DFT results

| crystal | symmetry | case | method | calculated highest occupied to lowest unoccupied eigenvalue gap [eV] |
|---|---|---|---|---|
| trigonal HfSn3S3Se5 | P3m1 | substitutional antimony on the tin site (site 1 of 3), 1/9 substitution | HSE06+D3(BJ) | 0.000 |
| BeP2 | C2/c | Pb substituting for P (site 1 of 5), 1 in 16 | r2SCAN+rVV10 | 0.000 |